Formula, Symmetry, Case, Functional, Remark, Result
Ba7F12Cl2, #174, "substitutional selenium impurity at the chlorine site (18-fold site), 1 in 4", DFT-PBEsol, -, net spin moment of the cell 1 μB; largest spin moment on one atom 0.788 μB
W2MoTe6, #187, "substitutional bismuth impurity at the molybdenum site, 1 in 4", optB88-vdW, "doubtful: the moment doesn't fit the electron count, so bands are partly filled on this k-mesh", net spin moment of the cell 1.233 μB; largest spin moment on one atom 0.214 μB
CaI2 (calcium diiodide), #166, "substitutional selenium impurity at the iodine site, 1 in 24", r2SCAN+D3(BJ), -, net spin moment of the cell 1 μB
Na2Ga2GeSe6, Fdd2, "neutral Na vacancy, 44-atom cell", DFT (r2SCAN), -, net spin moment of the cell 1 μB; largest spin moment on one atom 0.362 μB
YSeF (yttrium selenide fluoride), #194, "substitutional arsenic impurity at the selenium site, 1 in 8", DFT-PBEsol, doubtful, net spin moment of the cell 0.110 μB; largest spin moment on one atom 0.054 μB
Sr3VN3, Cmcm, "neutral Sr vacancy (site 1 of 2), 28-atom cell", GAM, -, net spin moment of the cell 2.001 μB; largest spin moment on one atom 0.548 μB
Tl3OAt, #194, "neutral astatine interstitial, 30-atom cell", DFT (r2SCAN), -, net spin moment of the cell 1 μB; largest spin moment on one atom 0.306 μB
CuPN2, I-42d, "Ru substituting for Cu, 1 in 8", DFT (r2SCAN), -, net spin moment of the cell 3 μB; largest spin moment on one atom 1.846 μB
In3AlAs2Sb2, #1, "neutral vacant indium site (site 1 of 3), 32-atom cell", DFT-PBEsol, doubtful, net spin moment of the cell 0.000 μB; largest spin moment on one atom 0.000 μB
zinc-blende beryllium selenide, #216, "substitutional germanium impurity at the selenium site, 1 in 27", DFT (r2SCAN), -, net spin moment of the cell 2 μB; largest spin moment on one atom 0.452 μB
HfZrTiS6, -, "substitutional chlorine impurity at the sulfur site (next to 2 Hf and 1 Zr) in a sheet, 3.33% Cl", r2SCAN+rVV10, -, net spin moment of the cell 1 μB; largest spin moment on one atom 0.338 μB
alpha-nickel(II) molybdate, -, "substitutional zirconium impurity at the molybdenum site (site 2 of 2), 1 in 4", DFT-PBEsol, -, net spin moment of the cell 6 μB; largest spin moment on one atom 1.510 μB
CsBr3 (caesium tribromide), #62, "substitutional tellurium impurity at the bromine site (4-fold site), 1 in 24", r2SCAN+D3(BJ), -, net spin moment of the cell 1 μB; largest spin moment on one atom 0.370 μB
BaSr3O4, #221, "substitutional phosphorus impurity at the oxygen site (next to 6 Sr), 1 in 16", AM05, -, net spin moment of the cell 0.998 μB
Y6NiSb2, #189, "substitutional tantalum impurity at the yttrium site (11-fold site), 1 in 18", DFT-PBEsol, doubtful, net spin moment of the cell 0.001 μB
Mg2SiO4, Fd-3m, "Lu substituting for Mg, 1 in 8", AM05, "doubtful: the moment doesn't fit the electron count, so bands are partly filled on this k-mesh", net spin moment of the cell 0.794 μB; largest spin moment on one atom 0.292 μB